First-principles data

| Compound | Symmetry | Method | Modulus of rigidity (G) [GPa] | Young's modulus E [GPa] |
|---|---|---|---|---|
| CsPd4Te2 | Cmmm | r²SCAN | 16 | 41 |
| As2TeS2 | P21/c | r2SCAN+rVV10 | 14 | 34 |
| Na2ZnNiO4 | P2/c | r²SCAN | 73 | 185 |
| Ni34Zn12N11 | P4/mmm, No. 123 | r²SCAN | 65 | 176 |
| PdTi39N40 | I4, No. 79 | r²SCAN | 184 | 454 |
| stillwellite-type strontium borophosphate | - | r²SCAN | 60 | 149 |
| Nb3MoCrSiB2 | Fmm2, No. 42 | r²SCAN | 164 | 405 |
| Mn2Be6Si | P-3m1, No. 164 | r²SCAN | 165 | 353 |
| La5Th3Ge6 | R3, No. 146 | r²SCAN | 30 | 78 |
| RbMn6Ge2 | P4/mmm, No. 123 | r²SCAN | 27 | 62 |
| zirconium monogermanide | Fm-3m, No. 225 | GGA-PBEsol | 48 | 127 |
| Cu2HgSiSe3S | Cm, No. 8 | r²SCAN | 27 | 71 |
| YScCoRuGa2 | Pmc21, No. 26 | r²SCAN | 39 | 104 |
| Sr3Ni2In3 | C2/m | r²SCAN | 20 | 52 |
| Zr8Ge3Si12P | Pmm2, No. 25 | r²SCAN | 82 | 203 |
| Sr2Lu4Si9CN16 | Cm | r²SCAN | 107 | 268 |